Calculated properties

Crystal & Space group & Case & Theory & Remark & Result \\
\hline
ScTiSbO6 & No. 163 & Nb_Ti, growth conditions most conducive to defect formation & r2SCAN with HSE06 band edges & - & defect formation energy of the +1 charge state for E_F at the valence band edge -2.27 eV; defect formation energy of the 0 charge state for E_F at the valence band edge 1.54 eV; defect formation energy of the -1 charge state for E_F at the valence band edge 5.58 eV \\
Y(BH4)3 & Fm-3c & interstitial Y, in equilibrium with the phases into which the crystal would decompose & r2SCAN with HSE06 band edges & further charges may be stable & defect formation energy of the +1 charge state for E_F at the valence band edge -0.32 eV \\